Simulation summary

DFT-LDA gives orthorhombic ZrHfSe10 (Amm2, orthorhombic) (remark: doubtful: it includes the strain energy of another functional's geometry) an enthalpy of mixing ΔH_mix from the Cmcm end members ZrSe5 and HfSe5 of -0.090 meV per atom.